Task: estimate the r²SCAN+rVV10 result for 1T-HfTe2 (P-3m1).
Answer: surface energy of the most stable facet and termination 0.17 J/m² and Φ (lowest-energy face, lowest-energy termination) 4.89 eV